compound, system, functional, remark, initial-state O 1s binding-energy shift (relative to its element's mean in the defect-free film) [eV], initial-state O 1s binding-energy shift (relative to the same atom without the defect) [eV]
amorphous InGaZnO4 of low density (4.75 g/cm³), "O atom (bonded to 2 In and 1 Ga; to 3 In and 1 Ga without the defect; 2.60 Å from the defect) at an O vacancy (charge +2; the missing O was bonded to 1 In, 1 Ga and 1 Zn; nearest metals Ga at 2.1 Å, In at 2.5 Å, Zn at 2.5 Å, In at 3.3 Å and Ga at 3.4 Å)", DFT-r2SCAN, "not checked against measurements; a learned potential made the glass; without the cell's charged background, about 0.2 eV higher per unit of positive charge; with the core hole its sign may differ", -0.16, 0.09